{"compound": "amorphous In-Zn oxide (In:Zn = 1:1)", "system": "O atom (bonded to 1 In and 3 Zn; 3.10 Å from the defect) at interstitial H (charge -1; as a hydroxyl; nearest metals Zn at 2.4 Å, Zn at 2.6 Å, Zn at 2.7 Å, Zn at 2.7 Å and Zn at 2.9 Å)", "method": "LAK on r2SCAN geometries", "remark": "such values missed their lab check; a learned potential made the glass; it may ionize in a larger cell; metals trap two of the electrons, and in HSE06 such forms are almost never as stable as charge +1; includes a lasting rearrangement of the glass", "¹⁷O QCC (C_Q) [MHz]": -1.49}
{"compound": "amorphous InGaZnO4 of low density (5.53 g/cm³)", "system": "O atom (bonded to 3 In and 1 Ga; 3.64 Å from the defect) at interstitial H (charge +1; as a hydroxyl; nearest metals Ga at 2.3 Å, In at 2.8 Å, In at 2.9 Å, In at 3.2 Å and In at 3.3 Å)", "method": "HSE06 on r2SCAN geometries", "remark": "such values missed their lab check; a learned potential made the glass", "¹⁷O QCC (C_Q) [MHz]": -2.35}